With DFT-LDA, we obtain for the (100) surface of Ga2Al3As3Sb2 in Imm2 (8.3 Å film) a valence band maximum below the vacuum level of 4.89 eV.
Calculations on the (100) face of Ga₄GeSb₂Te in I-42m, #121 (12.1 Å film) with r2SCAN meta-GGA yield a valence band maximum below the vacuum level of 4.47 eV.
Calculations on the (100) surface of Pb2FeTaO6 in I4/m (8.4 Å film) with HSE06 hybrid DFT (remark: not the ground state) yield a valence band maximum below the vacuum level of 6.51 eV.
With OFR2, we obtain for the (010) surface of Ga3Al2P2Sb3 in Cm (8.3 Å film) a valence band maximum below the vacuum level of 4.96 eV.
Calculations on the (110) face of ScCuSnSe₂Te in Cmcm, #63 (11.3 Å film) with DFT (PBEsol) yield a valence band maximum below the vacuum level of 5.08 eV.
With BLYP, we obtain for the (110) face of LaNiBi in F-43m, #216 (9.4 Å film) a valence band maximum below the vacuum level of 3.06 eV.
Calculations on a two-dimensional crystal of MnPt₂Se₆ in C2/m, #12 (1 layer) with DFT-LDA yield a valence band maximum below the vacuum level of 5.55 eV.
Calculations on a two-dimensional crystal of SnGe₅S₄Se₈ with DFT-LDA yield a valence band maximum below the vacuum level of 5.94 eV.
With rVV10, we obtain for a sheet of YBiO2I2 in P4mm (2 layers) (remark: doubtful) a valence band maximum below the vacuum level of 6.29 eV.
Calculations on the (001) face of CdSe in P4₂/mnm, #136 (6.5 Å film) with DFT-LDA yield a valence band maximum below the vacuum level of 5.67 eV. In the lab, CdSe (wurtzite, P63mc) shows an ionisation energy of 6.5 eV.
With HSE12s, we obtain for the (100) face of Pb₃S₂Se in P2₁/m, #11 (14.6 Å film) a valence band maximum below the vacuum level of 5.02 eV.
Calculations on chlorine substituting for oxygen (Cl(O)) (1-fold site) in a sheet of CuSO₄ (1 in 16) with HSE06 hybrid DFT (remark: not the ground state; doubtful) yield a valence band maximum below the vacuum level of 5.80 eV.
Calculations on the (11-20) face of BaVAsO₆ in P312, #149 (5.0 Å film) with HISS yield a valence band maximum below the vacuum level of 9.58 eV.
Calculations on the (101) face of BaSr₂Sc₂O₆ in I4/mmm, #139 (4.0 Å film) with DFT (PBEsol) yield a valence band maximum below the vacuum level of 4.57 eV.
With r²SCAN+rVV10, we obtain for a two-dimensional crystal of SrInBF₆ in P1, #1 (2 layers) (remark: doubtful) a valence band maximum below the vacuum level of 6.96 eV.
With DFT-LDA, we obtain for the (100) surface of SrSeO3 in Pnma (6.2 Å film) a valence band maximum below the vacuum level of 5.96 eV.
With optB88-vdW, we obtain for the (010) face of Cd₄ZnSe₂Te₃ in Imm2, #44 (8.8 Å film) a valence band maximum below the vacuum level of 5.50 eV.
With r2SCAN meta-GGA, we obtain for the (001) face of Ba₂PdO₃ in Immm, #71 (13.2 Å film) a valence band maximum below the vacuum level of 2.39 eV.
Calculations on the (110) face of Ga₂PSb in I-42d, #122 (12.3 Å film) with r2SCAN meta-GGA yield a valence band maximum below the vacuum level of 5.10 eV.
Calculations on the (010) face of Ba₂SrS₃ in Immm, #71 (9.3 Å film) with HSE06 hybrid DFT yield a valence band maximum below the vacuum level of 4.89 eV.
Calculations on the (100) face of Sc₂S₂Se in Immm, #71 (7.4 Å film) with GAM yield a valence band maximum below the vacuum level of 5.17 eV.
With revTPSS, we obtain for a sheet of BSe in Fmm2 (3 layers) a valence band maximum below the vacuum level of 5.39 eV.
Calculations on the (11-20) face of Li₂Ba₂PSb in P-6m2, #187 (7.0 Å film) with r²SCAN+D4 yield a valence band maximum below the vacuum level of 2.98 eV.
Calculations on the (11-20) surface of MgBe2P2 in P-3m1 (10.9 Å film) with WC yield a valence band maximum below the vacuum level of 4.91 eV.